DFT results

formula & system & functional & remark & result \\
\hline
initially bare monoclinic ZrO2(-111), after adsorbing 3.0 HF per nm² & 1.33 nm² cell & r2SCAN+rVV10 & a rebuilt layer, which a real surface needn't reach & mean QTAIM (Bader) atomic charge of added H bonded to 1 O 0.62 e; average H–O distance for added H with 1 bonded O neighbours 0.971 Å \\
(Ga, Mo) co-doped anatase TiO$_{2}$ (2 Ga_Ti + 1 Mo_Ti in 16 f.u.) & stress-free P$\bar{4}$m2 cell, most stable atomic arrangement found, axes from the ideal anatase unit cell (a ≤ b) & DFT-LDA & not checked against measurements & lattice parameter a 3.735 Å; b lattice parameter 3.735 Å; lattice parameter c 9.570 Å; V$_{f}$.u. 33.38 Å^3 \\
bare Ir(111) & O atom (bonded to N) of intact adsorbed NO, coverage 0.98 per nm² & r2SCAN+rVV10 & - & r(O-N) 1.21 Å; z coordinate relative to the highest non-hydrogen atom of the slab without adsorbate 2.6 Å \\
the reaction CH* → C* + H* on Si-terminated HfSi(210) (axes b < c < a) & - & harmonic transition-state theory on optB88-vdW//rev-vdW-DF2 & the same calculation in rev-vdW-DF2 missed its lab check on barriers; the surface itself rearranges & log10 k$_{b}$ (s⁻¹ per site, unit coverages) at 300 °C 6.8 \\